Calculated properties

Task: estimate the r2SCAN+rVV10 result for monoclinic CdSn₂O₂Cl₂ (C2/m).
Answer: lattice constant a 12.52 Å, lattice constant b 3.641 Å, lattice constant c 8.001 Å, density 5.100 g/cm³, mean distance to the nearest neighbour 2.313 Å and β of the conventional cell 126.1 °

Q: What does r2SCAN meta-GGA give for rhombohedral NbTa₆ (R3̄)?
A: The lattice constant a is 12.36 Å, the lattice constant c is 2.864 Å, the density is 15.50 g/cm³ and the mean distance to the nearest neighbour is 2.847 Å.

Task: estimate the r2SCAN meta-GGA result for GaAl3N4 (P-4m2) (-3.6% biaxial strain in the (001) plane).
Answer: lattice constant a 3.003 Å, lattice constant c 9.106 Å, density 4.180 g/cm³, mean distance to the nearest neighbour 1.876 Å, shortest distance from Al to its first shell of neighbours 1.865 Å and longest distance from Al to its first shell of neighbours 1.874 Å

Task: estimate the r2SCAN meta-GGA result for rhombohedral Cu₂AuLa (R3m).
Answer: lattice constant a 4.314 Å, lattice constant c 15.07 Å, density 9.492 g/cm³ and mean distance to the nearest neighbour 2.687 Å

Q: What does r2SCAN meta-GGA give for rhombohedral GaZnPS (R3m)?
A: The lattice constant a is 3.834 Å, the lattice constant c is 18.83 Å, the density is 4.118 g/cm³ and the mean distance to the nearest neighbour is 2.340 Å.

Task: estimate the r2SCAN meta-GGA result for rhombohedral PtNiO₃ (R3̄).
Answer: lattice constant a 5.154 Å, lattice constant c 13.68 Å, density 9.551 g/cm³ and mean distance to the nearest neighbour 1.993 Å

Task: estimate the r2SCAN+rVV10 result for PtTe5 (Cmmm).
Answer: lattice constant a 4.024 Å, lattice constant b 14.74 Å, lattice constant c 6.020 Å, density 7.749 g/cm³, mean distance to the nearest neighbour 2.845 Å and shortest distance from Te to its first shell of neighbours 2.685 Å

Task: estimate the r2SCAN meta-GGA result for tetragonal In₆Ir (P4/mmm) (-3% biaxial strain in the (001) plane).
Answer: lattice constant a 4.451 Å, lattice constant c 8.293 Å, density 8.905 g/cm³, mean distance to the nearest neighbour 2.857 Å, shortest distance from In to its first shell of neighbours 2.741 Å and longest distance from In to its first shell of neighbours 3.382 Å

Q: What does r2SCAN meta-GGA give for monoclinic SnCaNa₂STe₃ (Cm) (+3% biaxial strain in the (100) plane) (remark: doubtful: two programs disagree under PBEsol)?
A: The lattice constant a is 9.084 Å.

Task: estimate the r2SCAN+rVV10 result for trigonal Ge₂In₂Te₅ (P3̄m1).
Answer: lattice constant a 4.189 Å, lattice constant c 17.34 Å, density 6.382 g/cm³ and mean distance to the nearest neighbour 2.875 Å

Task: estimate the HSE06 hybrid DFT result for trigonal ZnCoSr₂O₂Se₂ (P3m1) (remark: not the ground state).
Answer: lattice constant a 4.028 Å, lattice constant c 11.79 Å, density 4.909 g/cm³, mean distance to the nearest neighbour 2.171 Å, shortest distance from Se to its first shell of neighbours 2.491 Å and longest distance from Se to its first shell of neighbours 2.516 Å

Q: What does r2SCAN meta-GGA give for HfSi2GeO8 (Cmm2) (at 3 GPa)?
A: The lattice constant a is 6.087 Å, the lattice constant b is 6.296 Å, the lattice constant c is 5.771 Å, the density is 6.536 g/cm³, the mean distance to the nearest neighbour is 1.811 Å and the shortest distance from Si to its first shell of neighbours is 1.756 Å.